First-principles data

V3Cr3B4 (Amm2) / r2SCAN / ħω_p (intraband, unscreened): 3.51 eV / lowest principal unscreened plasma frequency: 3.44 eV / solar absorptance of an opaque sample: 41 % / visible light transmittance of a 10 nm film: 18 % / hyperbolic bandwidth: 0.00 eV / average interband dielectric loss factor ε″ over the 800–2500 nm band: 43
LiSmSn (P6<sub>3</sub>mc) / r2SCAN / ħω_p (intraband, unscreened): 1.69 eV / lowest principal unscreened plasma frequency: 1.51 eV / lowest plasmon frequency: 12.94 eV / solar absorptance of an opaque sample: 54 % / visible light transmittance of a 10 nm film: 32 % / hyperbolic bandwidth: 0.00 eV
Zn<sub>4</sub>Ga<sub>4</sub>Sn (C2/m) / r2SCAN / ħω_p (intraband, unscreened): 8.43 eV / lowest principal unscreened plasma frequency: 7.16 eV / lowest plasmon frequency: 13.40 eV / localized surface plasmon resonance quality factor −ε<sub>1</sub>/ε<sub>2</sub> at 633 nm: 1.3 / solar absorptance of an opaque sample: 15 % / visible light transmittance of a 10 nm film: 11 %
Ba<sub>2</sub>Mg<sub>5</sub>Zn<sub>4</sub> (C2/m) / r2SCAN / ħω_p (intraband, unscreened): 3.24 eV / lowest principal unscreened plasma frequency: 2.79 eV / lowest plasmon frequency: 9.52 eV / localized surface plasmon resonance quality factor −ε<sub>1</sub>/ε<sub>2</sub> at 633 nm: 0.77 / solar absorptance of an opaque sample: 32 % / visible light transmittance of a 10 nm film: 31 %
Mg<sub>4</sub>IrAu<sub>3</sub> (P4/mmm) / r2SCAN / ħω_p (intraband, unscreened): 6.45 eV / lowest principal unscreened plasma frequency: 6.26 eV / lowest plasmon frequency: 14.64 eV / localized surface plasmon resonance quality factor −ε<sub>1</sub>/ε<sub>2</sub> at 633 nm: 1.3 / solar absorptance of an opaque sample: 22 % / visible light transmittance of a 10 nm film: 24 %
HfPd<sub>8</sub>In<sub>2</sub> (C2/m) / r2SCAN / ħω_p (intraband, unscreened): 3.82 eV / lowest principal unscreened plasma frequency: 3.64 eV / localized surface plasmon resonance quality factor −ε<sub>1</sub>/ε<sub>2</sub> at 633 nm: 0.15 / solar absorptance of an opaque sample: 39 % / visible light transmittance of a 10 nm film: 24 % / hyperbolic bandwidth: 0.00 eV
In<sub>3</sub>Te (Imma) / r2SCAN+rVV10 / ħω_p (intraband, unscreened): 4.88 eV / lowest principal unscreened plasma frequency: 4.32 eV / lowest plasmon frequency: 12.25 eV / localized surface plasmon resonance quality factor −ε<sub>1</sub>/ε<sub>2</sub> at 633 nm: 0.08 / solar absorptance of an opaque sample: 34 % / visible light transmittance of a 10 nm film: 14 %
Au<sub>3</sub>Cd (I4/mmm) / r2SCAN / ħω_p (intraband, unscreened): 7.55 eV / lowest principal unscreened plasma frequency: 6.57 eV / localized surface plasmon resonance quality factor −ε<sub>1</sub>/ε<sub>2</sub> at 633 nm: 2.8 / solar absorptance of an opaque sample: 18 % / visible light transmittance of a 10 nm film: 45 % / hyperbolic bandwidth: 0.00 eV